Compound & Space group & System & Theory & Mean electron mass [m_e] \\
\hline
Cu$_{2}$InAlO$_{4}$ & C2/m & +0.5% uniaxial strain parallel to [100] & DFT (PBEsol) & 0.53 \\